Simulation summary

r²SCAN gives C-substituted AlP (F-43m, 3.12% C occupancy on the Al site, 7.6×10²⁰ cm⁻³) (periodic array of neutral dopants, at the undoped r2SCAN lattice, no spin-orbit coupling) (remark: not checked against measurements) a net magnetisation per impurity atom of 0.79 μB, a site-projected magnetic moment of C of 0.11 μB and a contribution of C's neighbours to the magnetic moment of 0.14 μB.
G0W0@ωB97X-D3(BJ)//ωB97X-D3(BJ) predicts that gaseous Ir(O)H (name: hydridooxoiridium) (remark: not checked against measurements) has a BE of occupied level 13 (levels counted from the highest, degeneracies grouped) of 28.4 eV and a BE of occupied level 14 (levels counted from the highest, degeneracies grouped) of 30.0 eV.